DFT results

Pd2Ca2Sr [P4/mbm]; r2SCAN meta-GGA; resistivity times mean free path along worst axis 53.9 ×10⁻¹⁶ Ω m²